Simulation summary

Compound  Symmetry  Case  Functional  Result
ScAgTe2  R3m  (11-20) surface, 8.4 Å film  mBEEF  electron affinity (EA) 4.32 eV
Bi₂GaIn₆  -  film with its surfaces parallel to the (001) planes, ~8 Å thick, indexed on the ordered crystal's axes, outermost In replaced by Mg  DFT (PBEsol)  vacuum work function 3.62 eV
Sn₃Ti₂SSe₉  P1, #1  neutral Sn vacancy (site 2 of 3), 30-atom supercell  HSE12  DOS near EF (about ±0.4 eV) 0.195 states/eV per atom
CrCaF₅  C2/c, #15  -  r2SCAN meta-GGA  ΔEf -3.57 eV atom⁻¹